formula  symmetry  case  theory  true stress σ at a tensile strain of 30% [GPa]  true stress σ at a tensile strain of 32.5% [GPa]  true stress σ at a tensile strain of 35% [GPa]  true stress σ at a tensile strain of 37.5% [GPa]  true stress σ at a tensile strain of 40% [GPa]
AlAs (aluminium arsenide)  F-43m  constant hydrostatic P = −2 GPa, tension ∥ [100], other σij relaxed, σ and ε referenced to the state under P alone  r2SCAN meta-GGA  23.5  23.8  24.0  23.8  23.1